Computed values

optB86b-vdW predicts that SnSSe (S/Sn/Se, bottom to top) atop monolayer SnS₂, AbC CaB stacking (sites lettered from the bottom, anions in capitals, strained to a common lattice) (remark: not checked against measurements; sensitive to the choice of valence shells) has an energy relative to AbC AbC stacking of 90.09 meV per unit cell and an interlayer spacing between the facing atomic planes of 3.659 Å.

HSE06-D3(BJ) on r2SCAN+rVV10 geometries gives a bilayer of SnSSe (S-Sn-Se from the bottom) on ZrSe2 in AbC CaB stacking (sites lettered from the bottom, anions in capitals, strained to a common lattice) (remark: not checked against measurements; sensitive to the layer spacing, which this method didn't relax) an energy relative to AbC AbC stacking of 141.25 meV per unit cell.

optB86b-vdW predicts that a bilayer of BiTeCl (Te-Bi-Cl from the bottom) midway between AbC AbC and AbC BcA stacking (sites lettered from the bottom, anions in capitals) (remark: not checked against measurements; sensitive to the choice of valence shells) has an energy relative to AbC AbC stacking of 24.39 meV per unit cell and an interlayer spacing between the facing atomic planes of 3.159 Å.

rev-vdW-DF2 gives HfSSe(Se-Hf-S)/ZrS₂ in AbC BcA stacking, HfSSe on top and its atoms listed from the bottom (sites lettered from the bottom, anions in capitals, strained to a common lattice) (remark: not checked against measurements; sensitive to the choice of valence shells) an energy relative to AbC AbC stacking of 30.12 meV per unit cell and an interlayer spacing between the facing atomic planes of 3.126 Å.

r2SCAN+rVV10 predicts that a parallel bilayer of CdI2-type ZnBr2 on ZrSe2 with its upper layer shifted 7/12 of the cell's long diagonal from AbC CaB stacking (sites lettered from the bottom, anions in capitals, strained to a common lattice, AbC AbC is at 1/3) (remark: not checked against measurements) has an energy relative to AbC AbC stacking of 14.98 meV per unit cell, an interlayer spacing between the facing atomic planes of 3.309 Å and an electrostatic potential step (vacuum above minus below) of 68.8 mV.